Formula, Space group, System, Theory, Remark, Result
zinc-blende AlAs, F-43m, -1.5% uniaxial strain along [111], MACE-MPA-0 (machine-learned potential), -, E_strained − E_unstrained 2.024 meV per atom; uniaxial stress (tension positive) -1.839 GPa
Mo2 Nb1 S8 W1, "Cm, #8", -, PBE+D3(BJ), doubtful, DOS near EF (about ±0.4 eV) 0.240 states/eV per atom